Computed values

Within HISS, near-interfacial oxygen vacancy in the HfSiO4/Si(001) system (7.4 Å deep in amorphous HfSiO4, measured from interface 2, the lower (001) face of Si, at a site with 1 Hf and 1 Si nearest neighbours) (remark: one site in one model; not converged with the cell's size; a lower structure may be missing; the same calculation in HSE06 missed its lab check) is found to have a Fermi energy relative to the Si VBM at which charge states +2 and 0 are equally stable of 0.45 eV.

Within r2SCAN, a near-interfacial V_Si center in a Si4O5N2-on-Si(001) stack (d = 5.1 Å into Si from interface 1, 4 bonded Si neighbours) (remark: one site in one model; one charge is only metastable; a nearby site is lower; a lower state of another sort isn't counted; the same calculation in HSE06 missed its lab check) is found to have a Fermi energy relative to the Si VBM at which charge states 0 and -1 are equally stable of 0.87 eV.